Crystal, Symmetry, Method, Remark, ΔEf [eV atom⁻¹]
Hf₃TiIn, Cmcm, MACE-MPA-0 (machine-learned potential), -, -0.07
WMo₂Ge₆, Immm, MS1, doubtful: it includes the strain energy of another functional's geometry, -0.16
Ti₃Nb₂MoSi₂, C2, r2SCAN, -, -0.46
Co₄Ni, I4/m, r2SCAN, -, -0.01